Computed values

| Compound | Theory | Remark | Result |
|---|---|---|---|
| AlCl2I* → AlCl2* + I* over the clean Al-terminated D023-ZrAl3(110) surface | harmonic transition-state theory on rev-vdW-DF2 | this method missed its lab check on barriers; the saddle is mainly another motion than the bond's breaking | log10(kf/s⁻¹) at 200 °C 12.0; log10(kf/s⁻¹) at 300 °C 12.0; log10(kf/s⁻¹) at 400 °C 12.1; log10(k_rev/s⁻¹) at 300 °C, per site at unit coverages 10.4; log10 of the reaction probability per gas-surface collision at 300 °C 0.0 |
| bond-breaking step that turns adsorbed CH2CHCH2 into adsorbed CH2CHCH plus hydrogen adatom on N/Ti-terminated TiN(100) | harmonic transition-state theory on rev-vdW-DF2 | this method missed its lab check on barriers | log10(kf/s⁻¹) at 200 °C -6.2; log10(kf/s⁻¹) at 300 °C -2.9; log10(kf/s⁻¹) at 400 °C -0.6; log10(k_rev/s⁻¹) at 300 °C, per site at unit coverages 10.0 |